Simulation summary

1. BN (boron nitride) (#216), pair made of a nitrogen monovacancy and a beryllium atom occupying a boron lattice site, charge +1, spin 1/2, about C3v symmetry, nucleus: B with 4 N at 1.55 to 1.57 Å, 2.57 Å from the atom with the most spin, mean of 3 alike, the lower in isotropic coupling's size of 2 such: DD-PBE0 on HSE06 geometries isotropic ¹¹B hyperfine coupling a 2.58 MHz, axial ¹¹B hyperfine coupling b (A∥ = a + 2b) 0.73 MHz, net spin on the atom (in its Voronoi cell) 0.003 electrons